[rev-vdW-DF2] dissociation of adsorbed CHCOH into adsorbed CCOH and H on Ru(10-11) (remark: not checked against measurements): ΔE_rxn (species adsorbed separately) = -0.17 eV